DFT results

NaSrCa2Nb4O12 [Pmmn] was studied in r2SCAN, where its volumetric mass density equals 5.07 g/cm³, its formation energy with respect to competing phases equals 22 meV/atom, its cohesion energy equals 6.35 eV atom⁻¹ and its DOS(EF) equals 0.24 per eV per atom.
CsCl-type AgCl was studied in HSE06, where its calculated direct band gap equals 3.68 eV. Measurements on AgCl (phase not stated) find a smallest direct gap of 5.46 eV (4.2 K, exciton peak plus binding energy, optical absorption).
Within r2SCAN, Mg2Sc3AlS8 (01-12) [No. 166] (remark: may be polar) is found to have a γ_surf of 0.80 J/m^2.
MgZnBr4 [P21/c] was studied in Boltzmann equation in r²SCAN, where its relative coherence contribution to the lattice thermal conductivity at room temperature (r2SCAN) equals 25 %, its ratio of largest to smallest principal lattice thermal conductivity at room temperature from the phonon Boltzmann equation at the r²SCAN level equals 1.96, its lowest principal lattice thermal conductivity at room temperature from the phonon Boltzmann equation with r2SCAN force constants equals 0.41 W m-1 K-1, its mean fractional phonon linewidth ⟨Γ/ω⟩ at room temperature from r²SCAN equals 5.4 % and its mean κ_lat at room temperature obtained by solving the phonon Boltzmann equation with r2SCAN force constants equals 0.64 W m-1 K-1.